Computed values

Mo(110) (clean surface), surface Mo atom (bonded to 10 Mo, and to N of the adsorbate; 0.1 Å above the adsorbate-free surface's top heavy atom; one of 4 alike) beside the adsorbed product of the step Ti(NMe2)4 → Ti(NMe2)3* + NMe2*, coverage 0.89 × 10¹⁴ cm⁻² by RPBE ΔSCF on r2SCAN+rVV10 geometries (remark: its lab check passed, but had no case like this; the product may have lower forms) → Mo 3d5/2 XPS peak position on a Fermi-referenced binding-energy scale calibrated with one measured line 227.74 eV, XPS chemical shift of Mo 3d5/2 from the substrate component -0.16 eV